Calculated properties

An As substitutional on Be (AsBe) in wurtzite BeO was studied in r²SCAN, where its nearest-neighbour As–Be distance, charge state -5 equals 2.17 angstrom and its off-center displacement of As (charge state -5) equals 0.35 angstrom.